First-principles data

| crystal | space group | case | functional | result |
|---|---|---|---|---|
| Ni$_{3}$InSn$_{2}$ | P6/mmm, #191 | - | PBEsol+DMFT | maximum dynamically screened moment of a d shell in the paramagnetic state 0.049 μB; max. instantaneous d moment 0.956 μB; m*/m$_{band}$ 1.220 |
| C$_{11}$H$_{15}$CuCl$_{2}$N$_{2}$O$_{2}$ | P1, #1 | P = 4 GPa | PBEsol+DMFT | maximum dynamically screened moment of a d shell in the paramagnetic state 0.045 μB; max. instantaneous d moment 0.739 μB |
| Fe$_{6}$Co$_{2}$MnNi | P4mm, #99 | - | PBEsol+DMFT | maximum dynamically screened moment of a d shell in the paramagnetic state 2.259 μB; max. instantaneous d moment 2.589 μB |
| CoNi | Pm$\bar{3}$m, #221 | - | PBEsol+DMFT | maximum dynamically screened moment of a d shell in the paramagnetic state 1.450 μB; max. instantaneous d moment 1.794 μB; m*/m$_{band}$ 4.547 |
| double perovskite Sr2TiMoO6 | Fm-3m | - | PBEsol+DMFT | maximum dynamically screened moment of a d shell in the paramagnetic state 1.256 μB; max. instantaneous d moment 1.953 μB; m*/m$_{band}$ 2.382 |
| Mn$_{2}$Cu$_{9}$Sb | P4/mmm, #123 | P = 3 GPa | PBEsol+DMFT | maximum dynamically screened moment of a d shell in the paramagnetic state 3.566 μB; max. instantaneous d moment 3.686 μB |
| Fe$_{4}$AuGeC$_{2}$ | P$\bar{6}$m2, #187 | - | PBEsol+DMFT | maximum dynamically screened moment of a d shell in the paramagnetic state 1.194 μB; max. instantaneous d moment 2.018 μB; m*/m$_{band}$ 2.522 |
| CrNi$_{6}$Sb | P4/mmm, #123 | - | PBEsol+DMFT | maximum dynamically screened moment of a d shell in the paramagnetic state 2.536 μB; max. instantaneous d moment 3.070 μB |
| Co$_{3}$Ni | P$\bar{6}$m2, #187 | P = 8 GPa | PBEsol+DMFT | maximum dynamically screened moment of a d shell in the paramagnetic state 0.684 μB; max. instantaneous d moment 1.581 μB; m*/m$_{band}$ 1.984 |
| Sr$_{2}$RhNiSi$_{2}$ | P$\bar{4}$m2, #115 | - | PBEsol+DMFT | maximum dynamically screened moment of a d shell in the paramagnetic state 0.099 μB; max. instantaneous d moment 1.130 μB; m*/m$_{band}$ 1.121 |
| TiIrSi | Pnma, #62 | uniaxial strain ε = +0.5% along [001] | PBEsol+DMFT | maximum dynamically screened moment of a d shell in the paramagnetic state 0.184 μB; max. instantaneous d moment 1.603 μB; m*/m$_{band}$ 1.143 |
| Zr$_{2}$VCu$_{3}$ | P4/mmm, #123 | - | PBEsol+DMFT | maximum dynamically screened moment of a d shell in the paramagnetic state 1.376 μB; max. instantaneous d moment 2.376 μB; m*/m$_{band}$ 1.536 |
| Sc$_{4}$FeZnAlGa | R3m, #160 | - | PBEsol+DMFT | maximum dynamically screened moment of a d shell in the paramagnetic state 0.523 μB; max. instantaneous d moment 1.815 μB; m*/m$_{band}$ 1.205 |
| W$_{2}$V$_{2}$SSe$_{7}$ | P3m1, #156 | - | PBEsol+DMFT | maximum dynamically screened moment of a d shell in the paramagnetic state 0.573 μB; max. instantaneous d moment 1.871 μB; m*/m$_{band}$ 1.522 |
| Sr$_{2}$PtNiO$_{6}$ | R$\bar{3}$, #148 | - | PBEsol+DMFT | maximum dynamically screened moment of a d shell in the paramagnetic state 0.261 μB; max. instantaneous d moment 1.292 μB |
| Fe2Pd2Ni3 | C2/m | +1.6% biaxial strain in the (001) plane | PBEsol+DMFT | maximum dynamically screened moment of a d shell in the paramagnetic state 2.628 μB; max. instantaneous d moment 2.819 μB |